DFT results

HSE06+D3 gives a 2D sheet of O4 Sn3 Zn1 (Amm2) (2L) a cleavage energy of 0.3 J/m2.